1. Re5WNb2N12 [Cm]: r²SCAN B0 251 GPa